First-principles data

At the r²SCAN level, Ba2Lu2O5 in P4/mmm (remark: has imaginary modes; without LO-TO splitting) shows an ω$_{max}$(Γ) of 724 1/cm.
According to r²SCAN, NiFeSe4 in P21/c (remark: without LO-TO splitting) has an ω$_{max}$(Γ) of 283 1/cm.
At the r2SCAN+rVV10 level, Mn$_2$NbS$_6$ in #12 (remark: has imaginary modes; without LO-TO splitting) shows an ω$_{max}$(Γ) of 394 1/cm.
At the r²SCAN level, Sr2YCu2GaO7 in Ima2 (remark: without LO-TO splitting) shows an ω$_{max}$(Γ) of 676 1/cm.
At the r²SCAN level, K$_3$TcO$_2$(CN)$_4$ in #2 (remark: without LO-TO splitting) shows an ω$_{max}$(Γ) of 2194 1/cm.
According to r2SCAN+rVV10, BaGeP$_2$ in #122 (remark: without LO-TO splitting) has an ω$_{max}$(Γ) of 377 1/cm.
At the r²SCAN level, Ag$_2$Cr$_2$O$_7$ in #2 (remark: without LO-TO splitting) shows an ω$_{max}$(Γ) of 979 1/cm.
According to r²SCAN, chalcopyrite CaGeN$_2$ (remark: without LO-TO splitting) has an ω$_{max}$(Γ) of 785 1/cm.